DFT results

Te in Cmmm
functional: PBE
crystal density: 6.53 g cm⁻³
cohesion energy: 2.31 eV per atom
density of states at the Fermi level: 0.66 per eV per atom
experimental value: Te (P3121): cohesive energy 196.6 kJ/mol (standard enthalpy of atomization); Te (rhombic): density 6.24 g/cm³ (293 K)

CoBeAs in Pnma
functional: r²SCAN
E_f: 0.02 eV per atom

BaAg2GeS4 in I-42m
functional: r²SCAN
E_f: -0.93 eV per atom

CaSnS2 in Cmcm
functional: r2SCAN+rVV10
theoretical bandgap: 0.60 eV